First-principles data

Pb4PtO6 in R-3c was studied in SevenNet-l3i5 (machine-learned potential) (remark: without LO-TO splitting), where its highest zone-center phonon equals 523 cm-1. Within DFT (PBE), InAlO3 in C2/m (at p = 2 GPa) is found to have an electron effective mass of 0.29 m_e. Within DFT (PBE), 2H-SiGe is found to have a hole mass (harmonic mean over directions) of 0.155 m_e. Within DFT (PBEsol), a two-dimensional structure of BiSbN2F2 is found to have a mean distance to the nearest neighbour of 2.066 Å, a height between the outermost atoms of 4.690 Å, a lattice constant a of 5.495 Å, a lattice constant b of 5.526 Å and a mean distance from the Sb site to its 4 nearest neighbours of 2.019 Å. TlAlPAs in P3m1 (with the lattice vectors of InAlPAs) was studied in DFT (PBEsol), where its mean distance to the nearest neighbour equals 2.464 Å and its mean distance from the Tl site to its 4 nearest neighbours equals 2.585 Å. Within PBE+D3(BJ), InSbSe2Te in R3m is found to have a shear modulus (Hill average) of 14.05 GPa, a Young's modulus (Hill average) of 37.51 GPa, an elastic constant C11 of 78.71 GPa, an elastic constant C12 of 35.01 GPa and an elastic constant C13 of 24.99 GPa. Within DFT-LDA, CdMnTe2 in P4/mmm (remark: not the ground state) is found to have a formation energy of 0.08 eV/atom. Within DFT (PBE), GeSi5 in P3m1 (-1% uniaxial strain parallel to [0001]) is found to have a mean transverse strain of 0.164 %. Within DFT (PBE), LiMgPdSn in F-43m (remark: without LO-TO splitting) is found to have a highest zone-center phonon of 360 cm-1. Ta2NbAl9 in Fmmm was studied in PET-OMat-S (machine-learned potential), where its volume equals 16.0 Å³/atom. CdBeSSe in P3m1 was studied in DFT (PBE) (remark: doubtful), where its mean electronic relative permittivity equals 6.540 and its long-wavelength refractive index (mean over directions) equals 2.557. Within WC, ferroelectric sodium nitrite (-1.6% uniaxial strain parallel to [001]) is found to have a theoretical band gap of 2.43 eV. As measured, unstrained NaNO2 (Imm2) has an optical gap of 3.14 eV (single crystal, 298 K, approximate, optical absorption edge). orthorhombic iron disulfide was studied in DFT-LDA (remark: doubtful), where its hole mass (harmonic mean over directions) equals 0.751 m_e. C16 Zr2Rh (under biaxial strain of -2.25% in the (001) plane) was studied in DFT (PBEsol), where its volume equals 18.8 Å³/atom. K5ClBr4 in I4/mmm was studied in DFT (PBE) (remark: without LO-TO splitting), where its highest zone-center phonon equals 156 cm-1. SiZrO4 in R-3m was studied in DFT (PBE) (remark: doubtful), where its electron effective mass equals 1.11 m_e.